{"formula": "double perovskite La2FeCrO6", "sg": "No. 14", "xc": "r2SCAN", "E_form [eV atom⁻¹]": -3.0}
{"formula": "RhNbI7", "sg": "No. 12", "xc": "r2SCAN+rVV10", "E_form [eV atom⁻¹]": -0.4}
{"formula": "BaWO4", "sg": "No. 152", "measured": "BaWO4 (I41/a): formation enthalpy = -402 kcal/mol, or -2.91 eV/atom (298 K)", "xc": "PBE", "E_form [eV atom⁻¹]": -2.6}
{"formula": "DyScS3", "sg": "No. 155", "xc": "r2SCAN+rVV10", "E_form [eV atom⁻¹]": -2.3}